{"formula": "HfZrInAl", "sg": "P4mm, No. 99", "xc": "WC+SOC", "calculated band-gap energy [eV]": 0.0}
{"formula": "SrCdOSe", "sg": "P63mc", "xc": "GGA-PBEsol", "electron band mass [m0]": 0.18}
{"formula": "Zn₄SSe₃", "sg": "P-4m2, No. 115", "xc": "PET-OMAD-S (machine-learned potential)", "average volume per atom [A^3/atom]": 22}
{"formula": "GeSi₃", "sg": "P-4m2, No. 115", "xc": "HSE", "calculated smallest direct gap [eV]": 1.254}
{"formula": "tungsten diphosphide", "sg": "C2/m, No. 12", "xc": "BEEF-vdW", "density of states within about 0.2 eV of the Fermi energy [states/eV per atom]": 0.306}
{"formula": "chalcopyrite silver gallium ditelluride", "case": "-1.5% biaxial strain in the (110) plane", "experiment": "unstrained AgGaTe2 (chalcopyrite, I-42d): band gap = 1.32 eV (direct)", "xc": "GLLB-SC", "calculated smallest direct gap [eV]": 0.905}
{"formula": "Ag2ZnSnS2Se2", "sg": "Fmm2", "xc": "HSE", "calculated smallest direct gap [eV]": 0.916, "hole effective mass mh* harmonically averaged over directions [m0]": 0.321}
{"formula": "CaO2", "sg": "C2/c", "xc": "PET-OMAD-S (machine-learned potential)", "bulk modulus B0 [GPa]": 95}
{"formula": "dimagnesium titanate", "sg": "Pbam, No. 55", "xc": "r²SCAN-L", "average volume per atom [A^3/atom]": 10}
{"formula": "CrSnO₂", "sg": "P6₃/mmc, No. 194", "case": "+1.5% biaxial strain in the (11-20) plane", "xc": "LDA (VWN)", "largest on-site spin moment [μB]": 2.629}
{"formula": "Ca₂Zn₂Al", "sg": "Immm, No. 71", "xc": "MS2", "calculated band-gap energy [eV]": 0.0}
{"formula": "Mg₆ZnO₇", "sg": "I4/mmm, No. 139", "xc": "vdW-DF-cx", "remark": "doubtful: it includes the strain energy of another functional's geometry", "formation energy from the elements [eV/atom]": -2.8}
{"formula": "Zr₃Ni", "sg": "P4/mmm, No. 123", "xc": "HSE", "remark": "without LO-TO splitting", "highest Γ-point phonon frequency [cm⁻¹]": 209}
{"formula": "Li3PTe4", "sg": "I-42m", "xc": "r²SCAN+D3(BJ)", "static relative permittivity": 9}
{"formula": "Y2NiAuC", "sg": "P4/mmm", "xc": "optB86b-vdW", "average volume per atom [A^3/atom]": 18}
{"formula": "GaAl₃N₄", "sg": "R-3m, No. 166", "case": "-1% biaxial strain in the (0001) plane", "xc": "HSE06+BSE", "n at 589 nm including e–h interaction": 2.347}
{"formula": "hafnium zirconate", "sg": "Cmmm, No. 65", "case": "at 6 GPa", "xc": "r²SCAN", "longest Hf bond length in the first coordination shell [angstrom]": 2.074, "volume strain εV [%]": -2.542}
{"formula": "RhCuAl₆", "sg": "P4/mmm, No. 123", "xc": "r²SCAN", "density of states within about 0.2 eV of the Fermi energy [states/eV per atom]": 0.381}
{"formula": "Ta₃MoRu₄Au₄", "sg": "Imm2, No. 44", "xc": "MACE-MPA-0 (machine-learned potential)", "Debye characteristic temperature from elastic data [K]": 241.1}
{"formula": "Bi4Se4I3Br", "sg": "Cm", "xc": "HSE06+D3(BJ)", "bulk modulus B0 [GPa]": 23}
{"formula": "Pd₅Cd", "sg": "Cmmm, No. 65", "xc": "PET-OMat-S (machine-learned potential)", "formation energy from the elements [eV/atom]": -0.2}
{"formula": "TiCu2Ga", "sg": "Fm-3m", "xc": "GGA-PBEsol", "average volume per atom [A^3/atom]": 13}
{"formula": "HfTi₃N₄Br₄", "sg": "Pm, No. 6", "xc": "HSE06+D3(BJ)", "electron band mass [m0]": 1.12}
{"formula": "Si₅C₃Ge₂", "sg": "I-4m2, No. 119", "case": "+0.8% biaxial strain in the (001) plane", "xc": "GGA-PBEsol", "lowest optical-branch frequency at the BZ center (negative for an imaginary mode) [cm⁻¹]": 70.89}